Calculated properties

NiCoCaGe2 (I-4m2, no. 119), point defect Vac_Co×, cell size N_atoms = 25 by HSE06 → density of states N(E) averaged over approximately E_F ± 0.4 eV 0.348 states/eV per atom, spin polarization around the Fermi energy 8.73 %, total spin magnetic moment of the cell 6.426 μB, largest local spin magnetic moment μ_spin 1.715 μB
NiRh4 (I4/mmm, no. 139) by r²SCAN-L → density of states N(E) averaged over approximately E_F ± 0.4 eV 1.537 states/eV per atom
AlIn2Mg9 (P4/mmm, no. 123), point defect Cd_Mg (site 1 of 4), 1/36 substitution by LDA → density of states N(E) averaged over approximately E_F ± 0.4 eV 0.386 states/eV per atom
Pd4Sr3Sb4 (Pmmm, no. 47), point defect Sr_Sb× (3-fold site), cell size N_atoms = 33 by HSE06 → density of states N(E) averaged over approximately E_F ± 0.4 eV 0.215 states/eV per atom